C7HfTa4W2 [R3m], biaxial ε∥ = -1.5%, (0001) plane / PET-OMat-S (machine-learned potential) / V/N: 11 Å^3/atom